Computed values

compound; symmetry; system; theory; remark; result
triclinic In₂MgSSeTe₂; #1; -; DFT-LDA; -; energy of formation -0.61 eV per atom
hexagonal Hf₆NiSi₂; #189; Ge on the Si site, 1 in 6; HSE; -; density of states within about 0.4 eV of the Fermi level 0.592 states/eV per atom
triclinic Ge₃Si₈Sn₅; #1; As on the Sn site (next to 1 Ge and 3 Si), 1 in 10; r²SCAN+SOC; doubtful: it includes the strain energy of another functional's geometry; substitution energy 0.47 eV
tetragonal CTi₂; #141; -; HSE; -; density of states within about 0.4 eV of the Fermi level 0.343 states/eV per atom
orthorhombic Ge₆NiY₂; #38; -; r²SCAN; -; volume 19.1 Å³ per atom
tetragonal B₂LaNRh₂; #139; -; GGA-PBEsol; -; density of states within about 0.4 eV of the Fermi level 0.183 states/eV per atom
trigonal GaIn₂SSe₂; #156; Br on the Se site (site 2 of 4), 1 in 16; r²SCAN+D3(BJ); -; substitution energy 0.75 eV
(100)-oriented tetragonal AgAlMg₆ surface; #139; 11.2 Å film; HSE; doubtful: it includes the strain energy of another functional's geometry; surface energy 0.78 J/m²
Y4Mg6SiGe3; P1; -; GGA-PBEsol; -; "density of states within about 0.4 eV of the Fermi level 0.496 states/eV per atom; energy of mixing from Y2Mg3Si2 and Y2Mg3Ge2 in the C2/m structure 1.193 meV/atom"
orthorhombic NbO₈Ti₂V; #44; -; CHGNet 0.3.0 (machine-learned potential); without LO-TO splitting; top optical phonon 746 cm⁻¹
ScZr2Zn6; -; (10-10) film, about 13 Å thick ({11-20} on the underlying hexagonal axes), with In for the outermost Zn; DFT-LDA; -; work function 4.66 eV
monoclinic AlFr₂Sb₂; #15; Pb on the Al site, 1 in 6; PET-MAD-S 1.6 (machine-learned potential); -; substitution energy 0.42 eV
rhombohedral Ca₄NiO₆; #167; S on the O site, 1 in 24; HSE; -; "lattice constant a 9.214 Å; lattice constant c 11.21 Å; mean distance from the doped site to its nearest neighbour 2.201 Å; change in volume per atom 3.173 %"
(110)-oriented orthorhombic AgHS surface; #40; 6.5 Å film; r²SCAN; -; electron affinity 3.15 eV
monoclinic F₅LaZn; #15; neutral missing F atom (site 1 of 3), 28-atom cell, from the pure elements; r²SCAN+rVV10; doubtful: it includes the strain energy of another functional's geometry; defect formation energy 6.26 eV
(010)-oriented orthorhombic O₄TiV surface; #44; 7.5 Å film; r²SCAN; -; ionization potential 4.91 eV